According to r2SCAN on HSE06 geometries, the S_C–Nᵢ complex in 4H-silicon carbide (4H polytype, charge 0, spin 1/2, on the hexagonal site of C, about C1 symmetry, nucleus: C with 4 Si at 1.88 to 1.89 Å, 3.58 Å from the atom with the most spin) (remark: this charge is never the stable one) has a spin-up minus spin-down electron count in the atom's Voronoi cell of 0.005 electrons.
At the PBEsol ΔSCF on r2SCAN+rVV10 geometries level, a Ti atom (in Cl3Ti; bonded to 3 Cl, and to As of the surface) of the adsorbed product of the step TiCl4 → TiCl3* + Cl* on clean GaAs(110) (0.74 nm⁻² coverage) (remark: its lab check passed, but had no case like this; its calibration, in a metal, may not carry over; the product may have lower forms; less sure, as electrons probably drifted into a level that the hole pulls down; less sure for a transition metal in a compound) shows a binding energy Eb of the titanium 2p3/2 level with respect to the vacuum level of the surface without adsorbates (calibrated to one measured line) of 460.96 eV.
At the r2SCAN level, one fluorine atom introduced into the amorphous Ru₃₇Ta₃₇N₂₆ structure (averaged over structural models, ZPE neglected) (remark: not checked against measurements; a most stable site has a host atom moved to another place, and a lower one may have been missed; a learned potential made the glass) shows an E_sol (most stable site, per atom, vs. F₂ gas) of -3.45 eV.
According to PBEsol on HSE06 geometries, Si on Y's site next to a vacancy of O in cubic Y2O3 [Ia-3] (charge +2, spin 1/2, on the Y site with 6 O at a mean 2.28 Å, about C1 symmetry, nucleus: O with 4 Y at 2.20 to 2.36 Å, 6.06 Å from the atom with the most spin) has a ¹⁷O A_iso of -12.2 MHz, a uniaxial hyperfine constant b of the oxygen-17 nucleus (A∥ = a + 2b) of -1.36 MHz, an eQV_zz/h at the ¹⁷O nucleus of -0.72 MHz and a spin-up minus spin-down electron count in the atom's Voronoi cell of 0.011 electrons.
At the HISS level, an O vacancy with added F near the interface of SiO2 on Si0.75Ge0.25(110) strained to Si (0.3 Å into the amorphous SiO2 from interface 1) (remark: one site in one model; not checked against measurements) shows an energy gain on capture of a free F atom (positive if bound) without change of the charge state 0 of 3.93 eV, a binding energy with respect to free atomic fluorine (positive if favorable) for a Fermi level at the Si₀.₇₅Ge₀.₂₅ valence band edge of 4.82 eV, a F binding energy relative to the gas-phase atom (positive when bound, EF midway between the VBM and CBM of Si₀.₇₅Ge₀.₂₅) of 4.24 eV and an Eb vs. free F atom (EF = Ec of Si₀.₇₅Ge₀.₂₅, > 0 if bound) of 4.07 eV.
At the HSE06 on r2SCAN geometries level, bulk Ge (Fd-3m) containing O_Ge defects at a site fraction of 1.56% (6.8×10²⁰ cm⁻³) (periodic array of neutral dopants, at the undoped r2SCAN lattice, site symmetry mm2, no spin-orbit coupling, conduction band edge taken at L) (remark: not checked against measurements; another form is close in energy, and other methods may prefer it) shows a doping shift of the fourth-lowest component of the split conduction band edge of 0.190 eV and a spectral weight of the fourth-lowest level into which the conduction band edge splits of 28 %.
At the PBEsol level, lateral Mo diffusion within the coincidence-lattice interface of Rh(111) on Ti-terminated TiN(111) (commensurate 16:13 interface supercell, rotated 13.9°, TiN strained -0.4%/-0.4%) (remark: the same calculation in r2SCAN missed its lab check; an idealized interface; metastable, as the host can rebuild around the defect) shows an excess energy of the Mo_Rh–V_Rh defect complex over the most favorable Mo state there of 1.51 eV.
At the r2SCAN level, AlN (aluminum nitride) [F4̄3m] ([100] tensile deformation with full transverse and shear relaxation) (remark: on a k-mesh that may miss the band edges) shows a theoretical E_gap (tensile strain = 0%) of 3.93 eV, a theoretical E_gap (tensile strain = 1%) of 3.89 eV, a theoretical E_gap (tensile strain = 2.5%) of 3.82 eV, a theoretical E_gap (tensile strain = 5%) of 3.70 eV, a theoretical E_gap (tensile strain = 7.5%) of 3.58 eV and a theoretical E_gap (tensile strain = 10%) of 3.46 eV.
According to r2SCAN, HfO₂ in the polar orthorhombic (Pca2₁) phase with anion-site N (3.12%) and compensating vacancies on 1.56% of the O sites ((111) film at -2% biaxial strain, Hf32O61N2 cell, lowest unconstrained path found for polarization reversal in 32 formula units) (remark: not checked against measurements) has an activation barrier for ferroelectric switching of 41.7 meV per formula unit.
According to r2SCAN ΔSCF on r2SCAN+rVV10 geometries, a Cl atom (bonded to Zr; one of 2 alike) of intact adsorbed ZrCl4 on fluorinated monoclinic HfO2(001), with 7.6 bridging F per nm² (coverage 0.95 per nm²) (remark: not checked against measurements; one of several forms of this termination; the surface is metastable, as it has a lower form) has a Cl 2p3/2 XPS chemical shift referenced to the Cl atom bonded to Zr in the free ZrCl₄ molecule of -1.76 eV, a Cl 2p3/2 binding-energy shift excluding final-state relaxation, relative to Cl bound to Zr in gaseous ZrCl₄ of -0.76 eV and a final-state effect on the Cl 2p3/2 core-electron binding energy shift from Cl bonded to Zr in gaseous ZrCl₄ of -1.00 eV.
According to r2SCAN, an extra Li atom in amorphous W50Si20N30 (relaxed from the largest voids, mean over sites) (remark: this method missed its lab check; a learned potential made the glass; single hops understate the barrier to diffusion) has an activation energy of the lowest-barrier elementary jump of 1.65 eV and an E_sol at the TS of the minimum-barrier hop (vs. bulk Li) of 1.08 eV.
At the HSE06 ΔSCF level, an O atom (bonded to 1 H at 0.97 Å, 1 Si at 1.69 Å and 1 Zr at 2.21 Å; bonded to the added H; 0.6 Å into the amorphous SiO2 from the SiO2/Hf0.5Zr0.5O2 interface nearest the channel's lower face) at interstitial H (charge +1; 1.2 Å into the amorphous SiO2 from the SiO2/Hf0.5Zr0.5O2 interface nearest the channel's lower face) in a stack of Hf0.5Zr0.5O2/SiO2 on Si(001) (remark: atoms' shifts narrowly missed their lab check; one small model of the interface) shows a shift in the oxygen 1s binding energy from its average in the interior of the amorphous SiO₂ on the channel's upper face in the structure without the defect of 1.96 eV.
According to r2SCAN-D4//ωB97X-D3(BJ), the reactant complex of the gas-phase reaction Hf(N(CH3)2)3Cp + Si(NH2)4 → Hf(N(CH3)2)2(NH2)Cp + Si(NH2)3(N(CH3)2) (singlet; second reactant: a molecular model of an amino group; surface modeled: silicon nitride) (remark: not checked against measurements) has an enthalpy relative to the separated reactants at 298 K of -26.7 kJ/mol.
At the r2SCAN on PBEsol geometries level, Rh on Nb's site at the 1/2⟨111⟩ screw dislocation in Nb (niobium) [Im3̄m] (dislocation with b = 1/2⟨111⟩ lying along ⟨111⟩, defect–image distance 8.5 Å along the line) (remark: this method missed its lab check in other metals; only the best place tried, as it's hardly bound or is repelled) shows a binding energy to the dislocation (positive = attractive) of -0.06 eV.
At the r2SCAN level, a Zn atom (bonded to 4 O; 3.98 Å from the defect) at an O vacancy (charge 0; the missing O was bonded to 3 Ga; nearest metals Ga at 1.3 Å, Ga at 1.8 Å, Ga at 2.9 Å, Zn at 3.4 Å and Ga at 3.5 Å) in amorphous Ga-Zn oxide (Ga:Zn = 2:1) (remark: not checked against measurements; a learned potential made the glass; includes a lasting rearrangement of the glass; with the core hole its sign may differ) shows an initial-state Zn 1s core-level binding energy shift relative to the Zn average in the defect-free film of 0.13 eV and a defect-induced initial-state shift in the Zn 1s binding energy of the same atom of 0.29 eV.
At the HISS level, interstitial H next to interstitial O in bixbyite In2O3 [Ia-3] (net spin 1 μB at charge +2 and 0 μB at charge +1, in a metastable form at charge +1) (remark: the pair isn't bound at some charges) shows a configuration coordinate displacement ΔQ for the +2/+1 transition of 3.00 amu^½ Å and a maximum ionic displacement between the +2 and +1 charge states of 0.34 angstrom.
At the HSE06 level, interstitial In near the a-Al₂O₃/a-InGaZn₄O₇ interface (4.5 Å into the amorphous Al2O3 from interface 2, bonded to 6 O at charge +3, bonded to 1 Al + 1 O at charge +1) (remark: one site in one model) shows a total spin moment in charge state +1 of 0.00 μ_B, a shortest bond length of the In atom, to O, charge state +1 of 2.300 angstrom and an intrinsic atomic orbital (IAO) partial charge of In in charge state +1 of 0.66 e.
According to RPBE, Zn3 cluster adsorbed on clean NiAl(110) (lowest-energy structure found, unreacted with the surface) (remark: the same calculation in r2SCAN+rVV10 missed its lab check) has an average adatom–adatom binding energy per atom of the cluster, isolated-adatom reference (positive = attractive) of 0.07 eV, an energy to remove one atom from the cluster as an isolated adatom of 0.14 eV, an energy per metal atom referenced to the bulk phase of the metal of 0.00 eV and a mean adsorption energy per atom relative to free atoms (positive = exothermic) of 0.74 eV.
At the r2SCAN molecular dynamics level, a recoiling Ga atom in GaSb (gallium antimonide) [F4̄3m] (7.57 eV PKA bonded to 4 Sb, 144-atom supercell, 0 K, recoil along [-1 1 0.2], 43° from the direction to a bonded neighbor, impact parameter 0.6 Å relative to the Ga atom 4.3 Å ahead, single trajectory) shows a ΔE_pot at 57.77 fs (relative to the pristine crystal) of 3.12 eV, a ΔE_pot at 86.39 fs (relative to the pristine crystal) of 4.43 eV, a ΔE_pot at 132.92 fs (relative to the pristine crystal) of 5.78 eV, a ΔE_pot at 192.92 fs (relative to the pristine crystal) of 6.48 eV, a ΔE_pot at 290.42 fs (relative to the pristine crystal) of 6.30 eV and a ΔE_pot at 440.42 fs (relative to the pristine crystal) of 5.03 eV.
According to ωB97M-V/SMD//B3LYP-D4, the intermediate in the aqueous cleavage of the Si-Si bond of SiH3-SiH3 (a cluster model of silicon) by HF (4 further explicit waters, etchant at 1 mol/L, associative path; at this point: adduct) has a Wiberg index of the scissile Si–Si bond to the leaving group of 0.98, a central Si atomic charge (IAO) of 0.55 e, a leaving Si atom charge (IAO) of 0.33 e and a Wiberg bond order (WBO) of the new silicon–fluorine bond of 0.25.
At the r2SCAN+rVV10 level, an O atom (in C2H7O3Sn; bonded to C and Sn, and to In of the surface) of the adsorbed product of the step O-Sn(OMe)3* + H2O → O-Sn(OH)(OMe)2* + MeOH (earlier: Sn(OMe)4 monomer binds at O-H and loses OMe as MeOH) on a-InGaZnO₄ with OH coverage of 6.9 nm⁻² (0.86 nm⁻² coverage) (remark: one small patch, and a learned potential made the glass; the surface is metastable, as it has a lower form; the product may have lower forms) shows a length of the O–C bond of 1.43 angstrom, a length of the O–Sn bond of 2.07 angstrom, an adsorbate–surface O–In bond length of 2.24 angstrom and a height above the topmost non-hydrogen atom of the adsorbate-free surface of 0.3 angstrom.
At the PBE0-D3(BJ)/SMD//B3LYP-D4 with no outer waters level, the aqueous conversion of [Ga(C7H6N2)(OH)(H2O)4]²⁺ (octahedral, singlet, ligand bound by 1 ring N, protonated at ring N) to [Ga(C7H6N2)(OH)(H2O)3]²⁺ (trigonal bipyramidal, singlet, ligand bound by 1 ring N, protonated at ring N) (balanced by liquid water; ligand, in any protonation state: benzimidazole) (remark: not checked against measurements) shows a standard Gibbs free energy change at 25 °C of 4.5 kJ/mol.
According to rev-vdW-DF2, Rh(hfac)(ads) + O(ads) → Rh(CF₃C(O)CC(CF₃)O)(ads) + OH(ads) on Rh(100) (hfac: hexafluoroacetylacetonate) (remark: the barrier may be too low, as DFT didn't follow the whole path) has a length of the breaking C-H bond in the transition state of 1.61 angstrom, a H-O bond length in the transition state (forming bond) of 1.09 angstrom, a ν‡ (magnitude of the imaginary frequency, fixed slab) of 303 cm⁻¹, a transition-state net Bader charge of the adsorbate of -1.53 e and a zero-point vibrational energy correction to the forward reaction barrier of -0.11 eV.
At the LC-ωPBE-D3(BJ)/SMD//B3LYP-D4 level, Si–Si bond rupture by HF in an aqueous medium for silicon modeled as SiH₃-SiH₃ (1 extra explicit H2O, 1 M etchant, direct path, no adduct) (remark: this method missed its lab check; the change with temperature is unreliable; a structure keeps a stray imaginary mode) shows a log10 of the per-bond transition state theory rate in s⁻¹ at 80 °C in 1 M etchant of -11.3.